Computed values

| compound | space group | case | method | result |
|---|---|---|---|---|
| NbW2CN2 | P3m1 | Ta substituting for Nb, 1 in 4 | r²SCAN+rVV10 | density of states within about 0.4 eV of the Fermi level 0.279 states/eV per atom |
| orthorhombic InS | Pnnm | (001) surface, 7.9 Å film | PBEsol | surface energy 0.37 J/m2 |
| ordered TiSi0.5Ge0.5 | #11 | (010) face, 3.6 Å slab | PBEsol | density of states within about 0.2 eV of the Fermi level 0.996 states/eV per atom |
| IrNiSi2 | #25 | (110) face, 4.5 Å slab | PBEsol | density of states within about 0.2 eV of the Fermi level 0.551 states/eV per atom |